FePtPdCu (F-43m); HSE06 (remark: doubtful: it includes the strain energy of another functional's geometry); energy of formation: -0.38 eV per atom
MnFe3Co3Pt (Pmm2), +2.4% biaxial strain in the (010) plane; BEEF-vdW; density of states within about 0.2 eV of the Fermi level: 0.818 states/eV per atom; spin polarisation near the Fermi level: -47.98 %; largest spin moment on one atom: 3.051 μB; energy relative to the unstrained cell: 13.65 meV/atom; mean in-plane stress, positive in tension: 7.050 GPa